DFT results

Q: What does MACE-MPA-0 (machine-learned potential) give for Ni3SSe2 (space group Cmcm)?
A: The lowest optical-branch frequency at the BZ center (negative for an imaginary mode) is -56.45 cm⁻¹.

Task: estimate the GGA-PBEsol result for GeSiO2S2 (space group C2).
Answer: lowest optical-branch frequency at the BZ center (negative for an imaginary mode) 69.90 cm⁻¹

Task: estimate the GGA-PBE result for ZrNb3O8 (space group Cmmm).
Answer: lowest optical-branch frequency at the BZ center (negative for an imaginary mode) -66.81 cm⁻¹

Task: estimate the GFN1-xTB (tight binding) result for 4H-SiC (-1.6% uniaxial deformation along [0001]).
Answer: lowest optical-branch frequency at the BZ center (negative for an imaginary mode) 166.3 cm⁻¹

Q: What does MACE-MPA-0 (machine-learned potential) give for TaNbS5 (space group I4mm)?
A: The lowest optical-branch frequency at the BZ center (negative for an imaginary mode) is -91.12 cm⁻¹.

Task: estimate the GGA-PBEsol result for Mg3SeTe2 (space group P3m1).
Answer: lowest optical-branch frequency at the BZ center (negative for an imaginary mode) 32.18 cm⁻¹, mean clamped-ion dielectric constant 5.385 and n_avg (long-wavelength limit, mean over directions) 2.321

Q: What does GGA-PBE give for CaCu2O2 (space group I4_1/amd) (in the unit cell of SrCu2O2)?
A: The lowest optical-branch frequency at the BZ center (negative for an imaginary mode) is -120.1 cm⁻¹, the mean clamped-ion dielectric constant is 6.032 and the n_avg (long-wavelength limit, mean over directions) is 2.456.

Task: estimate the GFN1-xTB (tight binding) result for Al8P7Sb (space group Cm).
Answer: lowest optical-branch frequency at the BZ center (negative for an imaginary mode) 29.40 cm⁻¹

Task: estimate the MACE-MPA-0 (machine-learned potential) result for TiHf2NbSi4 (space group Pmmm).
Answer: lowest optical-branch frequency at the BZ center (negative for an imaginary mode) -88.70 cm⁻¹

Task: estimate the MACE-MPA-0 (machine-learned potential) result for CuInBr4 (space group R-3m).
Answer: lowest optical-branch frequency at the BZ center (negative for an imaginary mode) -85.95 cm⁻¹

Q: What does PET-MAD-S 1.6 (machine-learned potential) give for PbZrO3 (space group P4mm) (-2.25% (001) biaxial strain)?
A: The lowest optical-branch frequency at the BZ center (negative for an imaginary mode) is -37.40 cm⁻¹.

Task: estimate the GGA-PBEsol result for MgCdZn2S4 (space group P3m1) (-3% uniaxial deformation along [0001]).
Answer: lowest optical-branch frequency at the BZ center (negative for an imaginary mode) 39.23 cm⁻¹

Q: What does GGA-PBE give for wurtzite ZnO (space group P6_3mc) (-1.6% (0001) biaxial strain)?
A: The lowest optical-branch frequency at the BZ center (negative for an imaginary mode) is 86.44 cm⁻¹.

Task: estimate the GGA-PBEsol result for Ba2TiSnO6 (space group Fm-3m).
Answer: lowest optical-branch frequency at the BZ center (negative for an imaginary mode) 123.8 cm⁻¹

Q: What does GGA-PBEsol give for B4P2AsSb (space group Pmm2) (-1% uniaxial deformation along [001])?
A: The lowest optical-branch frequency at the BZ center (negative for an imaginary mode) is 134.9 cm⁻¹.

Task: estimate the SevenNet-l3i5 (machine-learned potential) result for Cd4SSeTe2 (space group P4/mmm).
Answer: lowest optical-branch frequency at the BZ center (negative for an imaginary mode) -77.10 cm⁻¹

Q: What does PET-OMAD-S (machine-learned potential) give for Mg5S3Se2 (space group I-4m2)?
A: The lowest optical-branch frequency at the BZ center (negative for an imaginary mode) is 50.97 cm⁻¹.

Q: What does GGA-PBE give for B4Sb2AsP (space group P-42m)?
A: The lowest optical-branch frequency at the BZ center (negative for an imaginary mode) is 134.9 cm⁻¹.

Task: estimate the SevenNet-0 (machine-learned potential) result for Ta3VC4 (space group Pm-3m).
Answer: lowest optical-branch frequency at the BZ center (negative for an imaginary mode) 79.82 cm⁻¹

Task: estimate the MACE-MPA-0 (machine-learned potential) result for Mo6Cu7 (space group R-3m).
Answer: lowest optical-branch frequency at the BZ center (negative for an imaginary mode) 76.90 cm⁻¹

Q: What does r²SCAN give for GaAs (space group R-3m)?
A: The lowest optical-branch frequency at the BZ center (negative for an imaginary mode) is 52.33 cm⁻¹.

Q: What does GGA-PBEsol give for Mg2CdZnO4 (space group P4/mmm) (-1.5% (001) biaxial strain)?
A: The lowest optical-branch frequency at the BZ center (negative for an imaginary mode) is 95.99 cm⁻¹.

Q: What does PET-OMat-S (machine-learned potential) give for Sr3PCl3 (space group Pm-3m)?
A: The lowest optical-branch frequency at the BZ center (negative for an imaginary mode) is 60.61 cm⁻¹.

Q: What does MACE-MPA-0 (machine-learned potential) give for ScLuO3 (space group P3m1)?
A: The lowest optical-branch frequency at the BZ center (negative for an imaginary mode) is 139.9 cm⁻¹.